We ran DFT (PBEsol) on Ga₄NPAs₂ [Amm2, orthorhombic] (Imm2 ordered phase, 50% dissimilar pairs) and found that its density is 5.204 g/cm³, its mean distance to the nearest neighbour is 2.194 Å, its lattice constant a is 3.764 Å, its lattice constant b is 7.539 Å and its lattice constant c is 10.65 Å.